Within DFT-r2SCAN, Al<sub>3</sub>Hf<sub>2</sub>Mn (space group R-3m) is found to have a volume of 16.9 Å3/atom.
AgZn2GaO4 (space group I-42m) was studied in DFT-r2SCAN, where its volume equals 12.6 Å3/atom.